Task: estimate the DFT (r2SCAN) result for rubidium hexafluoroscandate (Rb<sub>3</sub>ScF<sub>6</sub>) (Fm-3m, no. 225) (remark: has imaginary modes).
Answer: most negative phonon frequency -90 1/cm, phonon cutoff frequency 557 1/cm and maximum ω<sub>LO</sub>(Γ) 557 1/cm

Q: What does DFT (r2SCAN) give for scandium cobalt silicide (Sc<sub>3</sub>Co<sub>2</sub>Si<sub>3</sub>) (Cmcm, no. 63)?
A: The vibrational Helmholtz free energy at 50 K is 46 meV atom⁻¹, the vibrational Helmholtz free energy at 100 K is 44 meV atom⁻¹, the vibrational Helmholtz free energy at 200 K is 33 meV atom⁻¹, the vibrational Helmholtz free energy at 298 K is 12 meV atom⁻¹, the vibrational Helmholtz free energy at 600 K is -92 meV atom⁻¹ and the vibrational Helmholtz free energy at 1000 K is -287 meV atom⁻¹.

Q: What does DFT (r2SCAN) give for CaGeO3 perovskite (Pnma)?
A: The r.m.s. amplitude of vibration of oxygen parallel to the a axis at 298 K is 0.075 Å, the rms displacement of O along the b axis at 298 K is 0.073 Å and the √⟨u_c²⟩ of O at 298 K is 0.071 Å.

Q: What does HSE06 with spin–orbit coupling give for Ru3Al2Si3 (P-1)?
A: The undoped σ/τ along the least conducting axis at room temperature is 6.6e-06 ×10¹⁸ per Ω m s, the undoped σ/τ along the least conducting axis at 600 K is 0.012 ×10¹⁸ per Ω m s and the undoped σ/τ along the least conducting axis at 900 K is 0.19 ×10¹⁸ per Ω m s.

Q: What does DFT (r2SCAN) give for TaW intermetallic (Cmmm, no. 65)?
A: The electrical resistivity at 300 K is 7.6 uOhm cm.

Q: What does r²SCAN with spin–orbit coupling give for yttrium aluminum silicide (YAlSi) (Cmcm, no. 63) (remark: The undoped crystal's own electrons and holes change the coefficient by 10 μV/K or more up to 10²¹ per cm³ at 300 K, up to 10²¹ at 600 K and up to 10²¹ at 900 K, and the second set's often at heavier doping and lower temperature too. Those values hang on the overlap, and on giving electrons and holes the same relaxation time. r2SCAN can close a real gap)?
A: The electrical conductivity per relaxation time σ/τ of the undoped material at room temperature is 370 ×10¹⁸ per Ω m s, the electrical conductivity per relaxation time σ/τ of the undoped material at 600 K is 370 ×10¹⁸ per Ω m s and the electrical conductivity per relaxation time σ/τ of the undoped material at 900 K is 370 ×10¹⁸ per Ω m s.

Task: estimate the HSE06 with spin–orbit coupling result for electrons in In4SnS8 (R3m).
Answer: highest power factor normalised by the relaxation time at room temperature 1.6 ×10¹⁰ W/(m K² s), highest power factor normalised by the relaxation time at 600 K 4.3 ×10¹⁰ W/(m K² s) and highest power factor normalised by the relaxation time at 900 K 7.7 ×10¹⁰ W/(m K² s)

Task: estimate the DFT (r2SCAN) result for Mg31ZnO32 (Pm-3m).
Answer: vibrational Helmholtz free energy at 50 K 74 meV atom⁻¹, vibrational Helmholtz free energy at 100 K 74 meV atom⁻¹, vibrational Helmholtz free energy at 200 K 69 meV atom⁻¹, vibrational Helmholtz free energy at 298 K 59 meV atom⁻¹, vibrational Helmholtz free energy at 600 K -9 meV atom⁻¹ and vibrational Helmholtz free energy at 1000 K -154 meV atom⁻¹

Q: What does r²SCAN+rVV10 give for K3Y2ScS6 (C2/m) (at 300 K)?
A: The median phonon MFP for thermal transport is 27 nm, the κ-weighted median phonon speed is 2.9 km s⁻¹ and the median τ of heat-carrying phonons is 8.7 ps.

Task: estimate the r²SCAN+U+rVV10 result for thallium manganese trichloride (TlMnCl<sub>3</sub>) (Pnma, no. 62) (T = 300 K).
Answer: frequency at 50% cumulative lattice thermal conductivity 25 1/cm and frequency at 90% cumulative lattice thermal conductivity 133 1/cm

Task: estimate the DFT (r2SCAN) result for cadmium beryllium sulfide (CdBeS<sub>2</sub>) (I-42d, no. 122) (T = 300 K).
Answer: a-axis lattice thermal conductivity 9.9 W m-1 K-1, κ<sub>L</sub>,b 9.9 W m-1 K-1 and κ<sub>lat</sub> (c axis) 7.3 W m-1 K-1

Q: What does r²SCAN+U give for MnTiO3 (Cmcm) (at 300 K)?
A: The κ<sub>ph</sub> is 6.2 W m-1 K-1, the lattice thermal conductivity without isotope scattering is 6.2 W m-1 K-1, the lattice thermal conductivity at a grain size of 100 nm is 4.2 W m-1 K-1, the lattice component of thermal diffusivity is 3.0 mm²/s, the constant-volume heat capacity is 2.07 MJ/(m³ K) and the heat-capacity-weighted anharmonic phonon linewidth as a percentage of frequency is 3.8.

Q: What does PBEsol with spin–orbit coupling give for Sc<sub>3</sub>As<sub>2</sub>Te (I4/mmm, no. 139)?
A: The electrical resistivity at 300 K is 21.0 uOhm cm.

Q: What does DFT (r2SCAN) give for SrPdV2O8 (P-3m1) (remark: has imaginary modes; without LO-TO splitting)?
A: The top zone-centre optical mode is 964 1/cm.

Q: What does DFT (r2SCAN) give for Sc2RuSi2 (C2/m)?
A: The phonon cutoff frequency is 439 1/cm, the average phonon frequency is 240 1/cm, the Debye temperature from the mean phonon frequency is 460 K, the max. phononic bandgap width is 19 1/cm, the vibrational energy at 0 K is 44.6 meV atom⁻¹ and the constant-volume specific heat capacity at 298 K is 0.446 J/(g K).

Task: estimate the DFT (r2SCAN) result for Al2Au2Ce (P4/nmm, no. 129).
Answer: pressure dependence ∂ν<sub>i</sub>/∂P of the highest-frequency vibration 6.8 cm-1/GPa, mode Grüneisen parameter of the highest-frequency phonon 2.13, smallest Gruneisen parameter of phonon modes at 50 cm-1 and above 1.4 and bulk modulus 101 GPa